We ran BLYP on MAX-phase Ta2GaC (+1% (0001) biaxial strain) and found that its cell volume per atom is 15.1 Å3/atom.
We ran PET-OMat-S (machine-learned potential) on Au2In (Pnma) and found that its modulus of rigidity (Hill average) is 14.16 GPa, its modulus of elasticity (Hill average) is 39.74 GPa, its Poisson's ratio (Voigt–Reuss–Hill average) is 0.403, its longitudinal sound velocity vl (polycrystalline) is 2.483 km/s, its transverse elastic wave velocity in the polycrystal is 1.002 km/s and its Debye temperature from elastic constants is 124.5 K.